trigonal S2Zr [No. 164], 2D sheet, 3 layers by PBE+D3(BJ) => mean distance to the nearest neighbour 2.559 Å, height between the outermost atoms 14.39 Å, mean spacing of the layers 5.732 Å
monoclinic As2Se3 [No. 14], 2D sheet, 3 layers by PBE+D3(BJ) => mean distance to the nearest neighbour 2.430 Å, height between the outermost atoms 12.92 Å, mean spacing of the layers 4.874 Å
antifluorite Li2Te [Fm-3m], (111) surface, 7.4 Å film by DFT (PBEsol) => mean distance to the nearest neighbour 2.738 Å, distance between the film's outermost nuclei 5.122 Å, shortest distance between two atoms 2.712 Å
orthorhombic OsB2 [Pmmn], (100) surface, 5.7 Å film by DFT (PBEsol) => mean distance to the nearest neighbour 1.864 Å, distance between the film's outermost nuclei 4.177 Å, shortest distance between two atoms 1.703 Å
trigonal GaIn5P6 [No. 157], (10-10) surface plane, 6.2 Å film by DFT (PBE) => mean distance to the nearest neighbour 2.496 Å, distance between the film's outermost nuclei 4.651 Å, shortest distance between two atoms 2.423 Å
orthorhombic Cd3SSeTe [No. 44], (100) surface plane, 4.4 Å film by DFT (PBE) => mean distance to the nearest neighbour 2.580 Å, distance between the film's outermost nuclei 4.420 Å, shortest distance between two atoms 2.476 Å
L12 Ni3Mn [Pm-3m], (111) surface, 6.1 Å film by DFT (PBEsol) => mean distance to the nearest neighbour 2.451 Å, distance between the film's outermost nuclei 4.156 Å, shortest distance between two atoms 2.446 Å
monoclinic NbScSe4 [No. 10], 2D sheet, 1 layer by PBE+D3(BJ) => mean distance to the nearest neighbour 2.600 Å, height between the outermost atoms 3.212 Å, lattice constant a 3.554 Å, lattice constant b 6.332 Å